Nb<sub>5</sub>Cd<sub>2</sub> (I4/mmm, tetragonal) was studied in PET-OMat-S (machine-learned potential), where its bulk modulus equals 105 GPa.